Computed values

At the r2SCAN level, an ordered alloy with Al substituting for 1 of 16 Mo atoms in molybdenum [Im-3m, cubic] (neutral Mo15Al supercell, space group Pm-3m, uniaxial tension along [100], transverse stresses relaxed) shows a transverse strain perpendicular to the loading direction and to [010] at 1% tensile strain of -0.3 %, a transverse strain perpendicular to the loading direction and to [010] at 2.5% tensile strain of -0.7 %, a transverse strain perpendicular to the loading direction and to [010] at 5% tensile strain of -1.3 %, a transverse strain perpendicular to the loading direction and to [010] at 7.5% tensile strain of -2.0 %, a transverse strain perpendicular to the loading direction and to [010] at 10% tensile strain of -2.7 % and a transverse strain perpendicular to the loading direction and to [010] at 12.5% tensile strain of -3.5 %.

According to r2SCAN, trimolybdenum silicide [Pm-3n, cubic] (Cr3Si-type, uniaxial tension along [100], other stress components relaxed) has a [010] lateral strain at a longitudinal tensile strain of 1% of -0.2 %, a [010] lateral strain at a longitudinal tensile strain of 2.5% of -0.6 %, a [010] lateral strain at a longitudinal tensile strain of 5% of -1.1 %, a [010] lateral strain at a longitudinal tensile strain of 7.5% of -1.5 %, a [010] lateral strain at a longitudinal tensile strain of 10% of -2.0 % and a [010] lateral strain at a longitudinal tensile strain of 12.5% of -2.4 %.

At the r2SCAN level, niobium(III) nitride [Fm-3m, cubic] (constant hydrostatic P = 4 GPa, tension ∥ [100], other σij relaxed, σ and ε referenced to the state under P alone) (remark: in r2SCAN the structure is unstable, or nearly so, even before it's strained) shows a transverse strain perpendicular to the loading direction and to [010] at 1% tensile strain of -0.2 %, a transverse strain perpendicular to the loading direction and to [010] at 2.5% tensile strain of -0.4 %, a transverse strain perpendicular to the loading direction and to [010] at 5% tensile strain of -0.8 %, a transverse strain perpendicular to the loading direction and to [010] at 7.5% tensile strain of -1.3 %, a transverse strain perpendicular to the loading direction and to [010] at 10% tensile strain of -1.7 % and a transverse strain perpendicular to the loading direction and to [010] at 12.5% tensile strain of -2.1 %.

According to r2SCAN, an ordered alloy with Mn substituting for 1 of 16 Cu atoms in copper [Fm-3m, cubic] (charge-neutral Cu15Mn supercell (Im-3m) under uniaxial tensile stress along [110]) has a transverse strain perpendicular to the loading direction and to [001] at 1% tensile strain of 0.2 %, a transverse strain perpendicular to the loading direction and to [001] at 2.5% tensile strain of 0.4 %, a transverse strain perpendicular to the loading direction and to [001] at 5% tensile strain of 1.0 %, a transverse strain perpendicular to the loading direction and to [001] at 6.2% tensile strain of 1.3 %, a transverse strain perpendicular to the loading direction and to [001] at 6.9% tensile strain of 1.6 % and a transverse strain perpendicular to the loading direction and to [001] at 7.5% tensile strain of 1.8 %.

At the r2SCAN level, InN [P63mc] (wurtzite structure, in tension along [0001], other stresses relaxed) shows a [2-1-10] lateral strain at a longitudinal tensile strain of 1% of -0.3 %, a [2-1-10] lateral strain at a longitudinal tensile strain of 2.5% of -0.6 %, a [2-1-10] lateral strain at a longitudinal tensile strain of 5% of -1.2 %, a [2-1-10] lateral strain at a longitudinal tensile strain of 7.5% of -1.7 %, a [2-1-10] lateral strain at a longitudinal tensile strain of 10% of -2.1 % and a [2-1-10] lateral strain at a longitudinal tensile strain of 12.5% of -2.3 %.

At the r2SCAN level, an ordered alloy with Ga substituting for 1 of 16 W atoms in wolfram [Im-3m, cubic] (neutral W15Ga supercell, space group Pm-3m, uniaxial tension along [100], transverse stresses relaxed) shows a transverse strain perpendicular to the loading direction and to [010] at 15% tensile strain of -4.8 % and a transverse strain perpendicular to the loading direction and to [010] at 17.5% tensile strain of -5.8 %.

According to r2SCAN, TaAl3 [I4/mmm] (D022 structure, under a constant hydrostatic pressure of 4 GPa, in tension along [001], other stresses relaxed, stress and strain counted from the hydrostatic state) has a [100] lateral strain at a longitudinal tensile strain of 1% of -0.2 %, a [100] lateral strain at a longitudinal tensile strain of 2.5% of -0.4 %, a [100] lateral strain at a longitudinal tensile strain of 5% of -0.7 %, a [100] lateral strain at a longitudinal tensile strain of 7.5% of -1.0 %, a [100] lateral strain at a longitudinal tensile strain of 10% of -1.2 % and a [100] lateral strain at a longitudinal tensile strain of 12.5% of -1.3 %.

At the r2SCAN level, an ordered alloy with Mg substituting for 1 of 16 Ge atoms in germanium [Fd-3m, cubic] (charge-neutral Ge15Mg cell with F-43m symmetry, under [111] uniaxial tensile stress, remaining stresses zero) shows a [1-10] lateral strain at a longitudinal tensile strain of 1% of -0.2 %, a [1-10] lateral strain at a longitudinal tensile strain of 2.5% of -0.7 %, a [1-10] lateral strain at a longitudinal tensile strain of 5% of -1.3 %, a [1-10] lateral strain at a longitudinal tensile strain of 7.5% of -1.8 %, a [1-10] lateral strain at a longitudinal tensile strain of 10% of -2.1 % and a [1-10] lateral strain at a longitudinal tensile strain of 12.5% of -2.4 %.

At the r2SCAN level, NaCl [Fm-3m] (in tension along [100], other stresses relaxed) shows a transverse strain perpendicular to the loading direction and to [010] at 1% tensile strain of -0.2 %, a transverse strain perpendicular to the loading direction and to [010] at 2.5% tensile strain of -0.4 %, a transverse strain perpendicular to the loading direction and to [010] at 5% tensile strain of -0.7 %, a transverse strain perpendicular to the loading direction and to [010] at 7.5% tensile strain of -1.0 %, a transverse strain perpendicular to the loading direction and to [010] at 8.1% tensile strain of -1.1 % and a transverse strain perpendicular to the loading direction and to [010] at 8.8% tensile strain of -1.1 %.

According to r2SCAN+rVV10, moly disulfide [P63/mmc, hexagonal] (2H, uniaxial tensile stress along [0001]) has a transverse strain perpendicular to the loading direction and to [2-1-10] at 11.3% tensile strain of -0.1 %, a transverse strain perpendicular to the loading direction and to [2-1-10] at 11.9% tensile strain of -0.1 %, a transverse strain perpendicular to the loading direction and to [2-1-10] at 12.5% tensile strain of -0.1 %, a transverse strain perpendicular to the loading direction and to [2-1-10] at 13.1% tensile strain of -0.1 %, a transverse strain perpendicular to the loading direction and to [2-1-10] at 13.8% tensile strain of -0.1 % and a transverse strain perpendicular to the loading direction and to [2-1-10] at 15% tensile strain of -0.1 %.

According to r2SCAN, silicon(IV) oxide [P42/mnm, tetragonal] (rutile-type, tension parallel to [110] (other stress components fully relaxed)) (remark: past the first instability in r2SCAN) has a [001] lateral strain at a longitudinal tensile strain of 5% of -1.2 %, a [001] lateral strain at a longitudinal tensile strain of 7.5% of -1.8 %, a [001] lateral strain at a longitudinal tensile strain of 10% of -2.3 %, a [001] lateral strain at a longitudinal tensile strain of 12.5% of -2.7 %, a [001] lateral strain at a longitudinal tensile strain of 15% of -3.1 % and a [001] lateral strain at a longitudinal tensile strain of 17.5% of -3.5 %.

According to r2SCAN, PtAl2 [Fm-3m] (fluorite-type structure, under a constant hydrostatic tension of 2 GPa, in tension along [100], other stresses relaxed, stress and strain counted from the hydrostatic state) (remark: past the first instability in r2SCAN) has a transverse strain perpendicular to the loading direction and to [010] at 40% tensile strain of -10.5 %, a transverse strain perpendicular to the loading direction and to [010] at 42.5% tensile strain of -10.8 %, a transverse strain perpendicular to the loading direction and to [010] at 45% tensile strain of -11.0 %, a transverse strain perpendicular to the loading direction and to [010] at 47.5% tensile strain of -11.3 %, a transverse strain perpendicular to the loading direction and to [010] at 50% tensile strain of -11.5 % and a transverse strain perpendicular to the loading direction and to [010] at 52.5% tensile strain of -11.7 %.

At the r2SCAN level, ZnS [F-43m] (in tension along [110], other stresses relaxed) shows a [001] lateral strain at a longitudinal tensile strain of 15% of -10.4 %, a [001] lateral strain at a longitudinal tensile strain of 17.5% of -12.4 %, a [001] lateral strain at a longitudinal tensile strain of 20% of -14.3 %, a [001] lateral strain at a longitudinal tensile strain of 22.5% of -16.4 %, a [001] lateral strain at a longitudinal tensile strain of 25% of -18.3 % and a [001] lateral strain at a longitudinal tensile strain of 27.5% of -20.2 %.

According to r2SCAN, an ordered alloy with Be on 1 of 8 Al sites in AlN [P63mc] (wurtzite structure, neutral Al7BeN8 cell of symmetry P3m1, in tension along [0001], other stresses relaxed) (remark: the cell distorts with no load, and only one orientation of that was followed) has a [2-1-10] lateral strain at a longitudinal tensile strain of 15% of -1.4 %, a [2-1-10] lateral strain at a longitudinal tensile strain of 16.5% of -1.4 %, a [2-1-10] lateral strain at a longitudinal tensile strain of 17.5% of -1.4 %, a [2-1-10] lateral strain at a longitudinal tensile strain of 18.8% of -1.3 % and a [2-1-10] lateral strain at a longitudinal tensile strain of 20% of -1.2 %.